[DFT-HSE06] V₈Pt (101) (space group I4/mmm), 8.6 Å film: theoretical band gap = 0.00 eV
[HISS] Ir₃PtAl₄ (110) (space group P4/mmm), 8.2 Å film: theoretical band gap = 0.00 eV
[DFT (LDA)] Cu2GeTe3 (space group Imm2), (010) surface, 12.6 Å film: theoretical band gap = 0.00 eV
[DFT-HSE06] Y2NiGe, (010) film, about 8 Å thick (on the ordered crystal's own axes), with Pd for the outermost Ni: theoretical band gap = 0.00 eV
[DFT-PBEsol] LaInO₃ (010) (space group P2₁/m), 4.1 Å film: theoretical band gap = 2.68 eV
[DFT-PBEsol] Li₂TaO₃ (space group C2/m): theoretical band gap = 0.22 eV
[DFT-HSE06] Zr4PtCu, (100) film, about 10 Å thick, with Nb for the outermost Zr: theoretical band gap = 0.00 eV
[DFT-HSE06] Ba₃Sr₄ (101) (space group I4/mmm), 14.2 Å film: theoretical band gap = 0.00 eV
[DFT (LDA)] InGa₄PAs₄ (112̄0) (space group R3m), 8.1 Å film: theoretical band gap = 1.06 eV
[DFT-PBEsol] Ca₂MgWO₆ (010) (space group P2₁/c), 8.3 Å film: theoretical band gap = 2.15 eV
[DFT-HSE06] AgBiF4 (space group P4/mmm): theoretical band gap = 3.94 eV
[DFT-r2SCAN] Ba₂AgCu (space group R3m): theoretical band gap = 0.00 eV
[r²SCAN+D3(BJ)-ATM] Pd₄Au₃ (space group Immm): theoretical band gap = 0.00 eV
[DFT-r2SCAN] MoGeSi (110) (space group P4/mmm), 9.2 Å film: theoretical band gap = 0.00 eV
[DFT (LDA)] Pd₅Ni (space group P4/mmm): theoretical band gap = 0.00 eV
[HSE12s] MgAg₈Sn₂ (110) (space group C2/m), 11.8 Å film: theoretical band gap = 0.00 eV
[AM05] Rb₂BaCd₂Se₂S₂ (space group Cm): theoretical band gap = 1.52 eV
[DFT-r2SCAN] Ca₂Mg₂CuSe₅ (space group Imm2): theoretical band gap = 0.00 eV
[DFT-HSE06] AuAsTe (001) (space group C2/m), 11.8 Å film: theoretical band gap = 0.00 eV
[DFT-HSE06] Sc₃PdGe₃ (space group C2/m): theoretical band gap = 0.00 eV
[HISS+SOC] SrTiN₂, (100) thin film, about 10 Å thick, with Ge for the outermost Ti: theoretical band gap = 2.28 eV
[r²SCAN50] K₂NiCl₅ (space group I4mm): theoretical band gap = 2.95 eV
[GW (G₀W₀@PBE)] AlInGa₂As₄ (space group P4̄2m): theoretical band gap = 1.15 eV
[DFT-PBEsol] Mn₅FeCo₄ (110) (space group P4/mmm), 5.9 Å film (remark: doubtful): theoretical band gap = 0.00 eV
[DFT-r2SCAN] LiLuNiGe (space group F4̄3m): theoretical band gap = 0.67 eV
[DFT-r2SCAN] PbSn₄Se₅ (100) (space group C2/m), 12.2 Å film (remark: doubtful: the cells may differ in a second way, such as a distortion that only some of them made, so their differences needn't come from the stated change): theoretical band gap = 1.02 eV
[DFT-HSE06] CsCrTe₂ (space group C2/m): theoretical band gap = 0.81 eV
[DFT-HSE06] Co₈Al (001) (space group I4/mmm), 3.5 Å film: theoretical band gap = 0.00 eV
[DFT (LDA)] Sc₇Co₂Se₂ (space group Imm2): theoretical band gap = 0.00 eV
[DFT-PBEsol] ZrCoGa (space group P6̄2m): theoretical band gap = 0.00 eV
[DFT-r2SCAN] InAlBP₃ (010) (space group Imm2), 3.7 Å film: theoretical band gap = 1.19 eV
[HISS] Ba₃MoO₆ (010) (space group C2/m), 12.1 Å film (remark: doubtful: the cells may differ in a second way, such as a distortion that only some of them made, so their differences needn't come from the stated change): theoretical band gap = 4.38 eV